First-principles data

GaN, Sc–Fe complex (Sc(Ga)–Fe(Ga)), charge 0, spin 5/2, about C1 symmetry, nucleus: Ga with 4 N at 1.94 to 1.95 Å, 3.16 Å from the atom with the most spin, mean of 2 alike
functional: r2SCAN on HSE06 geometries
e²qQ/h for ⁶⁹Ga: 2.79 MHz
Voronoi atomic spin population ρ: 0.010 electrons

beta-Ga2O3 (space group C2/m), Hf on Ga's site next to Li on Ga's site, charge +1, spin 1, on the Ga site with 4 O at a mean 1.84 Å and the Ga site with 6 O at a mean 2.00 Å, about C1 symmetry, nucleus: Ga with 4 O at 1.82 to 1.89 Å, 3.55 Å from the atom with the most spin
functional: DFT-HSE06
remark: the sign means little, as η is near 1
e²qQ/h for ⁶⁹Ga: -23.3 MHz
ηQ: 0.95